antipolar orthorhombic (Pbca) Hf0.5Zr0.5O2 with Er on 6.25% of the cation sites and compensating vacancies on 1.56% of the O sites, clamped to the polar phase's (001) plane at -2% biaxial strain, in its own lowest orientation, one quasi-random Hf15Zr15Er2O63 cell | r2SCAN+rVV10 | mean Bader charge of Er 2.20 e | mean Bader charge of Hf 2.73 e | mean Bader charge of Zr 2.68 e | mean Bader charge of O -1.36 e